DFT results

crystal, symmetry, case, method, remark, result
ZnPt₂Fe(1 1 0) surface, No. 123, 3.9 Å film, r2SCAN, -, electronic DOS in a window of about ±0.2 eV centered on the Fermi energy 0.719 states/eV per atom; largest local spin magnetic moment μ_spin 3.442 μ_B
Sc₃Sb₂Te, -, "thin (010)-oriented layer, about 12 Å thick ({110} on the underlying cubic axes)", SOGGA, -, electronic DOS in a window of about ±0.2 eV centered on the Fermi energy 0.656 states/eV per atom
plutonium(III) oxybromide(1 0 0) surface, No. 129, 4.0 Å film, optPBE-vdW, doubtful, electronic DOS in a window of about ±0.2 eV centered on the Fermi energy 1.514 states/eV per atom; spin polarization around the Fermi energy 100 %
TiPtSi2, Pmn21, -, PBEsol, -, electronic DOS in a window of about ±0.2 eV centered on the Fermi energy 0.426 states/eV per atom
Ni₅Ir(10-10) surface, No. 189, 7.5 Å film, PBEsol, -, electronic DOS in a window of about ±0.2 eV centered on the Fermi energy 1.587 states/eV per atom; spin polarization around the Fermi energy -45.32 %; largest local spin magnetic moment μ_spin 0.790 μ_B
Al₃IrTa₂(10-10) surface, No. 194, 13.3 Å film, PBEsol, -, electronic DOS in a window of about ±0.2 eV centered on the Fermi energy 0.490 states/eV per atom
CeIr2Sn2, P4/nmm, "(100) surface, 8.8 Å film", TASK, -, electronic DOS in a window of about ±0.2 eV centered on the Fermi energy 0.917 states/eV per atom; spin polarization around the Fermi energy 23.34 %; largest local spin magnetic moment μ_spin 0.474 μ_B
Mg3Hf3Zr, P63/m, "(0001) surface, 4.9 Å film", r2SCAN+SOC, -, electronic DOS in a window of about ±0.2 eV centered on the Fermi energy 1.092 states/eV per atom